First-principles data

Sm-211 (BaSm₂CuO₅), using r2SCAN+D4 cell and atomic positions / DFT-HSE06 (remark: on the structure from r²SCAN+D4) / high-frequency dielectric constant: 4.32
LiH (Fm-3m), on the r2SCAN+D4 structure / DFT-r2SCAN / high-frequency dielectric constant: 3.91 [expt.: electronic permittivity = 3.6 (NaCl type, infrared reflectivity oscillator fit)]
chalcopyrite-type ZnSiP₂, using the r²SCAN-relaxed structure / r²SCAN with independent particles and HSE06's gap / high-frequency dielectric constant: 9.05 [expt.: electronic permittivity = 9.26 (in the basal plane, 300 K, infrared reflectivity)]
Y-211 (BaY₂CuO₅) / DFT-HSE06 / high-frequency dielectric constant: 4.18
defect stannite HgIn₂Te₄, using r2SCAN+D4 cell and atomic positions / DFT-r2SCAN / high-frequency dielectric constant: 9.73 [expt.: electronic permittivity = 8.53 (defect stannite, single crystal, along c, 300 K, infrared reflectivity)]
BiMg₂VO₆ (Pnma, No. 62) / r²SCAN0 / high-frequency dielectric constant: 3.47
Ba₂YbTaO₆ (Fm3̄m, No. 225) / PBEsol+U (remark: on the crystal relaxed again in that, with a U of 5.4 eV on Yb) / high-frequency dielectric constant: 4.80
dolomite (CaMg(CO₃)₂) / HSE06+D3 / high-frequency dielectric constant: 2.60
wolframite-type MgMoO₄ / revPBE+D3 / high-frequency dielectric constant: 4.77
perovskite BaZrS₃ (Pnma, No. 62) / RPBE / high-frequency dielectric constant: 9.08
inverse spinel MgFe₂O₄ (Imma, No. 74), using the r²SCAN-relaxed structure / DFT-HSE06 (remark: on the structure from r²SCAN) / high-frequency dielectric constant: 4.69
rock-salt CaSe (Fm3̄m, No. 225) / r²SCAN+D3 / high-frequency dielectric constant: 5.12 [expt.: electronic permittivity = 5.1 (rock-salt)]